DFT results

crystal & space group & case & functional & result \\
\hline
HfTa2Nb2C5 & Imm2 & - & PBE & longest center-to-vertex distance in the Hf coordination polyhedron 2.287 Å \\
monoclinic C1 Hf6 N3 & Pm & (100)-plane biaxial strain: -1.5% & r2SCAN & longest center-to-vertex distance in the Hf coordination polyhedron 2.296 Å; strain component in the direction normal to (100) 0.691 % \\
orthorhombic Hf1 Nb3 O8 & Immm & P = 12 GPa & r2SCAN & longest center-to-vertex distance in the Hf coordination polyhedron 2.066 Å; dilatation ΔV/V -4.279 % \\
HfZr3O8 & Amm2 & +1% uniaxial strain along [100] & PBEsol & longest center-to-vertex distance in the Hf coordination polyhedron 2.069 Å; mean lateral strain ε_lat -0.336 % \\